Simulation summary

crystal, space group, system, theory, remark, result
triclinic C18H4Cl4N4S4, "P-1, #2", P = 2 GPa, r2SCAN+D3(BJ), -, calculated band-gap energy 1.16 eV
CsNaCd2P2, P4mm, -, vdW-DF2, -, volume per atom 30.6 Å³ per atom
ScNbCu4Ga2, P4/mmm, -, MACE-MPA-0 (machine-learned potential), -, G_VRH 36.75 GPa; isotropic Young's modulus in the Voigt–Reuss–Hill (VRH) scheme 98.41 GPa; stiffness matrix element C11 167.2 GPa; stiffness matrix element C12 43.05 GPa; stiffness matrix element C13 94.61 GPa; stiffness matrix element C33 118.1 GPa
monoclinic Ga2SeS, "P2/m, #10", -, PBEsol, doubtful, average nearest-neighbor distance ⟨dNN⟩ 2.395 angstrom; a-axis lattice constant 4.559 angstrom; c lattice constant 9.907 angstrom
tetragonal Ta4CrW3N4 (tantalum chromium tungsten nitride), "I4mm, #107", under biaxial strain of +3% in the (001) plane, HSE06, -, volume per atom 12.5 Å³ per atom
orthorhombic Ca2AuN (calcium gold nitride), "Cmcm, #63", -, r2SCAN, -, calculated band-gap energy 0.00 eV
tetragonal intermetallic Be2SnPbBi4, "I-4, #82", -, r2SCAN, -, electronic DOS in a window of about ±0.2 eV centered on the Fermi energy 0.102 states/eV per atom
monoclinic Ag2HgSiSTe3, "Cm, #8", -, r2SCAN, -, volume per atom 29.4 Å³ per atom
CoPtCuAl5, P4mm, -, LDA, -, magnetic moment 0.03 μB per atom
cubic Kr, "Fm-3m, #225", P = 2 GPa, HSE06+D3, -, volume per atom 38.0 Å³ per atom
orthorhombic intermetallic Au6Cu2Zn, "Fmmm, #69", -, PET-OMat-S (machine-learned potential), -, compression modulus 128 GPa
tetragonal C4H12Br2CuN20, "P4nc, #104", -, SevenNet-l3i5+D3(BJ) (machine-learned potential), -, volume per atom 10.7 Å³ per atom
tetragonal intermetallic CeAgAuGa2, "P4/nmm, #129", -, PBEsol, -, enthalpy of formation -0.43 eV per atom
cubic intermetallic LiLuNiSn, "F-43m, #216", -, PBEsol, without LO-TO splitting, ω_max(Γ) 387 1/cm
monoclinic Ge4H8N2S2, "C2/c, #15", -, rVV10, -, volume per atom 14.3 Å³ per atom
Cl, Cmce, +0.75% uniaxial strain along [100], HSE06+D3, -, calculated band-gap energy 4.39 eV
C6H6N2O2Te, P-1, -, r2SCAN+D3(BJ), -, a-axis lattice constant 4.894 angstrom; lattice constant b 6.180 angstrom; c lattice constant 13.06 angstrom; mass per unit volume 2.274 g/cm^3; average nearest-neighbor distance ⟨dNN⟩ 1.184 angstrom; shortest O–neighbor distance in the first coordination shell 0.991 angstrom
Gd2B3C2, Cmmm, "+1.5% uniaxial strain along [001], other dimensions held", r2SCAN-L, -, magnetic moment 2.04 μB per atom
MnNi7, Fm-3m, at 4 GPa, r2SCAN, -, electronic DOS in a window of about ±0.2 eV centered on the Fermi energy 0.884 states/eV per atom; spin polarization near the Fermi level -68.87 %; max. atomic spin moment ms 3.541 μB
CuNbO3, R-3, -, EV93, -, me* 2.62 m_0
α-tetrathiafulvalene (C6H4S4), "P2_1/c, #14", under biaxial strain of +0.5% in the (001) plane, r2SCAN+D3(BJ), -, calculated minimum vertical band gap 1.437 eV
tetragonal SrCaSn2O6 (strontium calcium tin oxide), "P4/mmm, #123", lattice parameters set to BaCaSn2O6 values, DD-r2SCANH, -, calculated minimum vertical band gap 4.220 eV
Na2AuCoO4, Pm, at 4 GPa, DD-r2SCANH, -, max. atomic spin moment ms 1.816 μB
rhombohedral CdZn3SiO6, "R3m, #160", -, HSE06, -, calculated band-gap energy 1.81 eV